Simulation summary

According to DD-PBE0 on HSE06 geometries, Zn incorporated on the Al sublattice neighboring Ge incorporated on the Al sublattice in α-Al2O3 (charge -1, spin 1/2, about C3 symmetry, nucleus: Al with 6 O at 1.83 to 2.00 Å, 3.46 Å from the atom with the most spin, mean of 3 alike) (remark: this charge is never the stable one; the isotropic part lacks core polarization) has an isotropic component of the aluminum-27 hyperfine interaction of 6.41 MHz and a ²⁷Al dipolar hyperfine coupling b (A_∥ = a_iso + 2b) of 0.59 MHz. According to r2SCAN on HSE06 geometries, Sc on Al's site next to a vacancy of Al in wurtzite AlN (P63mc) (charge 0, spin 3/2, about Cs symmetry, nucleus: Al with 4 N at 1.86 to 1.89 Å, 3.8 Å from the atom with the most spin, mean of 2 alike) (remark: the isotropic part lacks core polarization) has an isotropic component of the aluminum-27 hyperfine interaction of -8.02 MHz and a ²⁷Al dipolar hyperfine coupling b (A_∥ = a_iso + 2b) of 0.37 MHz.